DFT results

DFT-r2SCAN predicts that an O atom (bonded to 3 In and 1 Zn; 3.82 Å from the defect) at an O vacancy holding one H (charge +1; as H on metal; the missing O was bonded to 2 In, 1 Ga and 1 Zn; nearest metals Ga at 2.0 Å, In at 2.3 Å, In at 2.5 Å, Zn at 2.5 Å and In at 3.4 Å) in amorphous In-Ga-Zn oxide (In:Ga:Zn = 5:1:3) (remark: not checked against measurements; a learned potential made the glass; without the cell's charged background, about 0.2 eV higher per unit of positive charge; with the core hole its sign may differ) has an initial-state O 1s core-level binding energy shift relative to the O average in the defect-free film of 0.22 eV and an O 1s BE shift (initial state only, same atom, defective minus pristine) of 0.08 eV.